With MACE-MPA-0 (machine-learned potential), we obtain for a gold-for-cadmium substitution in CdZn₂S₃ (I4̄m2) (site fraction 1/5) a substitution energy E_sub of 1.7 eV.
With PET-MAD-S 1.6 (machine-learned potential), we obtain for an indium-for-silicon substitution (next to 4 C) in Si₄C₃Ge (Amm2) (site fraction 1/16) a substitution energy E_sub of -0.1 eV.
Calculations on an oxygen-for-nitrogen substitution (next to 1 In and 5 Sc) in ordered Sc₀.₇₅In₀.₂₅N (P4/mmm) (site fraction 1/16) with optB86b-vdW (remark: doubtful: it includes the strain energy of another functional's geometry) yield a substitution energy E_sub of -2.8 eV.
With DFT (PBEsol), we obtain for a silicon-for-gallium substitution (site 2 of 2) in Ga₂AlN₃ (P3m1) (site fraction 1/8) (remark: doubtful: it includes the strain energy of another functional's geometry) a substitution energy E_sub of 0.3 eV.
With DFT (PBE), we obtain for a phosphorus-for-carbon substitution in cubic ZrC (site fraction 1/16) a substitution energy E_sub of 0.1 eV.
Calculations on a platinum-for-rhodium substitution in O3-NaRhO₂ (doped at 1 in 7, biaxially strained by +0.75% in the (0001) plane) with BLYP (remark: doubtful: it includes the strain energy of another functional's geometry) yield a substitution energy E_sub of 2.1 eV.
With AM05, we obtain for an iron-for-zinc substitution in ordered Mg₀.₅Zn₀.₅O (P3m1) (site fraction 1/9) (remark: doubtful: it includes the strain energy of another functional's geometry) a substitution energy E_sub of 1.7 eV.
Calculations on a copper-for-cobalt substitution in B2 CoFe (Pm3̄m) (site fraction 1/16) with DFT (PBEsol) yield a substitution energy E_sub of 0.7 eV.